DFT results

monoclinic Na₂ErScTe₄ (P2/m, no. 10) by r2SCAN+rVV10 => electron m* (∥ b) 0.45 m₀, electron mass in a direction 2° away from the perpendicular to the b–c plane 0.64 m₀, effective mass m_n* for electrons 2° away from the c axis 1.1 m₀
orthorhombic BaCaGaGe (Amm2, no. 38) by r2SCAN => Drude plasma frequency 2.16 eV, RMS Fermi velocity 4.04 ×10⁵ m/s, bulk resistivity × electron mean free path 43.7 ×10⁻¹⁶ Ω m², min. plasma freq. 0.72 eV, largest principal plasma frequency 3.27 eV, ρλ product along the best axis 19.3 ×10⁻¹⁶ Ω m²
SrCaPb2Br8 (P2/m) by HSE06 => theoretical direct band gap 3.98 eV, theoretical SOC-corrected band gap 3.33 eV, theoretical lowest direct bandgap including spin-orbit interaction 3.33 eV
C18H13ClN2O (P-1) by r2SCAN+rVV10 => ΔH_f 0.0 eV/atom
orthorhombic HfCuGa₂ (Cmcm, no. 63) by r2SCAN => abs. cross section per particle volume (small sphere in water, 400–700 nm) 11 μm²/μm³, abs. cross section per particle volume (small sphere in water, 700–1350 nm) 5.4 μm²/μm³
cubic Sr₂NiTaO₆ (Fm-3m, no. 225) by r2SCAN+U => theoretical E_g 0.0 eV
tetragonal YSc₂Pt₃ (P4/mmm, no. 123) by r2SCAN => ε_2 at 0.5 eV excluding the intraband (Drude) term 22, ε_2 at 0.75 eV excluding the intraband (Drude) term 10, ε_2 at 1 eV excluding the intraband (Drude) term 12, ε_2 at 1.25 eV excluding the intraband (Drude) term 14, ε_2 at 1.5 eV excluding the intraband (Drude) term 14, ε_2 at 2 eV excluding the intraband (Drude) term 9.0
orthorhombic Y₅In₂Ge₂ (Cmce, no. 64) by r2SCAN => g(E_F) 0.66 per eV per atom
orthorhombic Hf₂Co₂In (Immm, no. 71) by r2SCAN => 450 nm reflectance 50 %, 550 nm reflectance 51 %, 633 nm reflectance 54 %, 650 nm reflectance 55 %
PbCoOsO6 (P312) by r2SCAN+U => Pb 6s orbital occupancy per atom 1.8, occupied Pb 6s band center relative to the valence band maximum -6.06 eV, Pb 6p orbital occupancy per atom 0.8, occupied Pb 6p band center relative to the valence band maximum -4.49 eV, Co 3d orbital occupancy per atom 7.1, occupied Co 3d band center relative to the valence band maximum -2.89 eV
monoclinic Rb₃BaBi(P₂O₇)₂ (P2₁, no. 4) by r2SCAN => n-type DOS effective mass 6.6 m₀, effective density of states in the conduction band at 300 K 4.2e+20 per cm³, ΔE to next CB 0.00 eV, hole mass 21 m₀, m_h* (DOS) 8.9 m₀, effective valence band density of states (300 K) 6.7e+20 per cm³
trigonal MgZn₂N₂ (P-3m1, no. 164) by r2SCAN => K_0 144 GPa
hexagonal La₃NiRh₂Sn₃ (P-62m, no. 189) by r2SCAN (remark: metallic, and in good metals electrons carry most of the heat) => B/G 2.36, compressional wave velocity 4.20 km s⁻¹, shear-wave speed c_s 2.19 km s⁻¹, mean sound velocity v_m 2.45 km s⁻¹, Debye temperature 258 K, theoretical minimum κ_L 0.60 W/mK
monoclinic MnTaS₄ (C2/m, no. 12) by r2SCAN+rVV10 => abs. cross section per particle volume (small sphere in water, 400–700 nm) 15 μm²/μm³, abs. cross section per particle volume (small sphere in water, 700–1350 nm) 6.6 μm²/μm³
cubic ScNiRhAl (F-43m, no. 216) by r2SCAN => scandium 3d density of states at the Fermi energy per eV per scandium atom 0.47, nickel 3d density of states at the Fermi energy per eV per nickel atom 0.82, rhodium 4d density of states at the Fermi energy per eV per rhodium atom 0.61, aluminum 3p density of states at the Fermi energy per eV per aluminum atom 0.47
monoclinic Ca₂MgWO₆ (C2/m, no. 12) by r2SCAN => C11 271 GPa, C12 77.5 GPa, C13 103 GPa, C22 267 GPa, C23 89.0 GPa, C33 276 GPa
cubic NbFe₄Ni (F-43m, no. 216) by r2SCAN => V_zz(Nb) 0.00 ×10²¹ V/m², V_zz(Fe) -6.12 ×10²¹ V/m², EFG asymmetry parameter η at the Fe site 0.00, V_zz(Ni) 0.00 ×10²¹ V/m²
orthorhombic TaNiRuIr (Pmmm, no. 47) by r2SCAN => average Bader charge of Ta 1.56 e, average Bader charge of Ni -0.14 e, average Bader charge of Ru -0.41 e, average Bader charge of Ir -1.01 e
orthorhombic CoRhIr (Imm2, no. 44) by r2SCAN => average atomic basin volume of cobalt from Bader analysis 9.9 Å3, average atomic basin volume of rhodium from Bader analysis 13.7 Å3, average atomic basin volume of iridium from Bader analysis 15.6 Å3
monoclinic KMg₆(P₃O₁₀)(P₂O₇)₂ (P2₁/m, no. 11) by HSE06 => theoretical direct band gap 7.41 eV, theoretical SOC-corrected band gap 7.33 eV
orthorhombic RbK₅O₂Cl₂ (Amm2, no. 38) by HSE06 => theoretical direct band gap 2.32 eV, theoretical SOC-corrected band gap 2.32 eV
cubic Na₄FeI₆F (F-43m, no. 216) by r2SCAN+U+rVV10 => V_zz(Na) -0.95 ×10²¹ V/m², EFG asymmetry parameter η at the Na site 0.00, Na quadrupolar coupling constant C_Q (absolute value) 2.38 MHz, maximum sodium nuclear quadrupole resonance (NQR) frequency 1.19 MHz, V_zz(Fe) -0.06 ×10²¹ V/m², EFG asymmetry parameter η at the Fe site 0.00
KNbMoO6 (P3) by r2SCAN shifted to the HSE06 gap => refractive index at 589 nm (E ⊥ c) 2.16, refractive index at 589 nm for light polarized along c 1.85
tetragonal Sr₂Pt₄SnGe₃ (P-4m2, no. 115) by r2SCAN => average atomic basin volume of strontium from Bader analysis 17.9 Å3, average atomic basin volume of platinum from Bader analysis 24.8 Å3, average atomic basin volume of tin from Bader analysis 19.5 Å3, average atomic basin volume of germanium from Bader analysis 16.9 Å3